Computed values

C4H10Sb [P-1] by r2SCAN+rVV10 → electron density-of-states effective mass 1.7 m_e, conduction band effective density of states N_c at room temperature 5.5e+19 per cm³, gap to the next-higher conduction band 0.01 eV, effective mass (holes) 0.27 m_e, m*_DOS,h 1.3 m_e, N_v at room temperature 3.6e+19 per cm³